Au2Ag6Sb in Immm, (010) surface, 8.7 Å film by r²SCAN+rVV10 => density of states within about 0.2 eV of the Fermi energy 0.283 states/eV per atom
MoReS4 in Pm, sheet, 2 layers by HSEsol => theoretical minimum direct band gap 1.171 eV, hole eff. mass (directional harmonic avg.) 0.835 m0